Simulation summary

1. ordered Sc0.125Ga0.875N [Cm]: DFT-r2SCAN (remark: signs depend on the cell's orientation) r21 0.21 pm/V, r11 -0.19 pm/V, r51 0.04 pm/V, r13 0.03 pm/V
2. Ba4Ta2WO12 [R3m]: DFT-r2SCAN phonon free energy at 50 K 58 meV atom⁻¹, phonon free energy at 100 K 55 meV atom⁻¹, phonon free energy at 200 K 43 meV atom⁻¹, phonon free energy at 298 K 22 meV atom⁻¹, phonon free energy at 600 K -81 meV atom⁻¹, phonon free energy at 1000 K -272 meV atom⁻¹
3. NaSr3SbO6 [R-3c], 600 K: DFT-r2SCAN median free path of the heat carriers 16 nm, v_median of heat-carrying phonons 3.1 km s⁻¹, median heat-carrier lifetime 4.4 ps
4. CaNiPd3O8 [R-3m], at 600 K: r²SCAN+U lattice contribution to the thermal conductivity parallel to a 12 W/mK, b-direction phonon thermal conductivity kph 12 W/mK, lattice thermal conductivity κl in the c direction 2.4 W/mK
5. AuSb2S2 [P21/m], free carriers (electrons): r²SCAN + SOC (remark: The undoped crystal's own electrons and holes change the coefficient by 10 μV/K or more up to 10²⁰ per cm³ at 300 K, up to 10²¹ at 600 K and up to 10²¹ at 900 K, and the second set's often at heavier doping and lower temperature too. Those values, of which some even have their sign reversed, hang on the overlap, and on giving electrons and holes the same relaxation time. r2SCAN can close a real gap. HSE06 gives these bands no gap) S (900 K, doping 1e+18 cm⁻³) 6 μV K⁻¹, S (900 K, doping 1e+19 cm⁻³) 6 μV K⁻¹, S (900 K, doping 1e+20 cm⁻³) 6 μV K⁻¹, S (900 K, doping 1e+21 cm⁻³) 4 μV K⁻¹
6. MgAlCrS4 [Imma], 300 K: DFT-r2SCAN ω at 50% κph accumulation (100 nm grains) 97 cm⁻¹, ω at 90% κph accumulation (100 nm grains) 256 cm⁻¹
7. Ba3Y2WO9 [P-3m1], free carriers (electrons): r²SCAN + SOC S (900 K, doping 1e+18 cm⁻³) -776 μV K⁻¹, S (900 K, doping 1e+19 cm⁻³) -577 μV K⁻¹, S (900 K, doping 1e+20 cm⁻³) -379 μV K⁻¹, S (900 K, doping 1e+21 cm⁻³) -183 μV K⁻¹
8. ordered MgSe0.5S0.5 [P-4m2]: DFT-r2SCAN refractive index n⊥ for polarisation normal to c 2.002, index of refraction for c-polarized light 2.003